First-principles data

* Al2S3 [C2/m, monoclinic], (100) face, 14.9 Å film: rev-vdW-DF2 (remark: doubtful: it includes the strain energy of another functional's geometry) surface energy σ 0.38 J m-2
* ZnP2 [Pna21], (100) surface, 18.4 Å film: r2SCAN surface energy σ 0.61 J m-2
* AuCsTe [Pmma, orthorhombic], (001) face, 7.3 Å film: PBEsol surface energy σ 0.09 J m-2
* SrInP [P4/nmm], (100) surface, 10.7 Å film: HSE06 (remark: doubtful: it includes the strain energy of another functional's geometry) surface energy σ 0.75 J m-2